| crystal | case | theory | remark | ΔE_TS relative to the clean surface (gas-phase reference for both) [eV] |
|---|---|---|---|---|
| the reaction AlCl* → Al* + Cl* on Al/Rh-terminated RhAl(110) precovered with 8.9 O per nm² | 1.01 nm² cell | RPBE//rev-vdW-DF2 | the saddle has no imaginary mode on a rigid slab; the surface itself rearranges; the layer rearranges into a higher form than its reference, and a lower one may exist; may include a further rebuilding of the surface | -0.85 |
| N₂H₄(ads) → NH₂NH(ads) + H(ads) on Me-amd-precovered (3.1 nm⁻²) Ru(0001) | 1.59 nm² cell, Me-amd: N,N'-dimethylacetamidinate | rev-vdW-DF2 | this method missed its lab check on clean surfaces' barriers; the clean surface's cell may differ in width | 0.96 |
| Ni(CH₂CHCH₂)₂* dissociation to Ni(CH₂CHCH₂)(CH₂CHCH)* and H* on the Ni/Si-terminated NiSi(111) surface at a preadsorbed Ni coverage of 7.8 nm⁻² | slab cell with a surface area of 1.16 nm² | r2SCAN+rVV10//rev-vdW-DF2 | the same calculation in rev-vdW-DF2 missed its lab check on clean surfaces' barriers; the barrier may be far too high, as the path may not begin at the reactant's lowest pose; a lower path, on which other bonds change too, may exist; it binds differently on the clean surface | -1.05 |
| the reaction H2O* + O* → 2 OH* on Si-terminated NbSi2(10-12) precovered with 13.7 O per nm² | 1.53 nm² cell | r2SCAN+rVV10//rev-vdW-DF2 | the same calculation in rev-vdW-DF2 missed its lab check on clean surfaces' barriers; the layer has a lower arrangement that the search missed; the surface itself rearranges; the layer rearranges into a higher form than its reference, and a lower one may exist; may include a further rebuilding of the surface; the barrier may be too low, as DFT didn't follow the whole path | -0.91 |
| the reaction chd* → cyclo[CH2CHCHCHCHCH]* + H* on Mo(110) precovered with 10.7 O per nm² | 1.12 nm² cell, chd: 1,3-cyclohexadiene | r2SCAN+rVV10//rev-vdW-DF2 | the same calculation in rev-vdW-DF2 missed its lab check on clean surfaces' barriers; the layer has a lower arrangement that the search missed; the layer rearranges into a higher form than its reference, and a lower one may exist | 0.69 |
| reaction Ru(Me-amd)2(CO)2* → Ru(Me-amd)(CO)2* + Me-amd* on Al-terminated RuAl(100) precovered with 1.9 Me-amd per nm² | 1.61 nm² cell, Me-amd: N,N'-dimethylacetamidinate | r2SCAN+rVV10//rev-vdW-DF2 | the same calculation in rev-vdW-DF2 missed its lab check on clean surfaces' barriers; the clean surface was searched harder than the layer; DFT didn't follow the whole path; the clean surface's value is doubtful | -0.08 |
| elementary step WCl₆(ads) + H(ads) → WCl₅(ads) + HCl(ads) on tetragonal WSi₂(112) (Si termination) precovered with 7.2 H nm⁻² | slab cell with a surface area of 1.24 nm² | optB88-vdW//rev-vdW-DF2 | the same calculation in rev-vdW-DF2 missed its lab check on clean surfaces' barriers; the layer rearranges into a higher form than its reference, and a lower one may exist; the clean surface's value is doubtful | 1.50 |
| reaction Ir(EtCp)(chd)* → Ir(cyclo[CH2CHCHCHCHCH])(EtCp)* + H* on Ir(111) precovered with 5.6 CO per nm² | 1.61 nm² cell, chd: 1,3-cyclohexadiene | RPBE//rev-vdW-DF2 | - | 0.97 |
| the reaction CH3OH* → CH3* + OH* on Rh(111) precovered with 1.3 hfac per nm² | 1.57 nm² cell, hfac: hexafluoroacetylacetonate | RPBE//rev-vdW-DF2 | the barrier may be too high, as the path starts above the reactants' lowest state; the clean surface's cell may differ in width | -0.13 |
| the reaction Mo((CH3)3CN)2(N(CH3)2)2* → Mo((CH3)3CN)2(N(CH3)2)* + N(CH3)2* on Si-terminated tetragonal MoSi2(112) precovered with 4.8 CH3 per nm² | 1.65 nm² cell | r2SCAN+rVV10//rev-vdW-DF2 | the same calculation in rev-vdW-DF2 missed its lab check on clean surfaces' barriers; the surface itself rearranges; the layer rearranges into a higher form than its reference, and a lower one may exist; the clean surface was searched harder than the layer; it binds differently on the clean surface | 3.91 |
| SiHCl₃* dissociation to SiCl₃* + H* on the (110) face of Si-terminated Mo₃Si carrying 3.7 N(CH₃)₂ per nm² | slab cell with a surface area of 1.35 nm² | r2SCAN+rVV10//rev-vdW-DF2 | the same calculation in rev-vdW-DF2 missed its lab check on clean surfaces' barriers; the layer rearranges into a higher form than its reference, and a lower one may exist; the search may have missed a lower arrangement of the layer; it binds differently on the clean surface; the clean surface's value is doubtful | 0.67 |
| surface reaction SiH₄* → SiH₃* + H* over CoSi(100) (Co/Si termination) at an acac coverage of 2.6 per nm² | 1.56 nm² cell, acac: acetylacetonate | rev-vdW-DF2 | this method missed its lab check on clean surfaces' barriers; the barrier may be too high, as the path starts above the reactants' lowest state; the clean surface's cell may differ in width; the clean surface's value is doubtful | 0.66 |